- excess Cu atom in non-crystalline Ru₄₆W₂₈N₂₆, relaxed from the largest voids, mean over sites: r2SCAN meta-GGA (remark: not checked against measurements; a learned potential made the glass; the glass settled further at some sites) formation energy in the Cu-rich limit (bulk Cu reference) 0.36 eV
- Si₃Ti₅ [No. 193], O bound to the Ti vacancy, the lowest of the inequivalent Ti sites, O next to 5 Ti, including the vacancy's formation, O taken from H2O with release of H2, removed Ti referred to the pure element: RPBE on rescaled r²SCAN geometries (remark: not checked against measurements; a site further from the vacancy may bind it more) solution energy E_sol excluding zero-point energy 0.71 eV, zero-point-corrected dissolution energy (zero-point term from r²SCAN) 0.49 eV
- an extra Bi atom in fluorosilicate glass (SiOF) with 7% F, charge 0, mean over cells' lowest sites: PBEsol on r²SCAN geometries (remark: not checked against measurements; the glass is a bond-switching model) formation energy in the Bi-rich limit (bulk Bi reference) 3.08 eV, formation energy with μ_Bi set to the energy of an isolated Bi atom 0.18 eV
- excess Zn atom in non-crystalline Al₂O₃, charge +2, Fermi level at mid-gap, mean over cells' lowest sites: r²SCAN+rVV10 on r²SCAN geometries (remark: not checked against measurements; a learned potential made the glass) formation energy in the Zn-rich limit (bulk Zn reference) 0.50 eV, formation energy with μ_Zn set to the energy of an isolated Zn atom -1.19 eV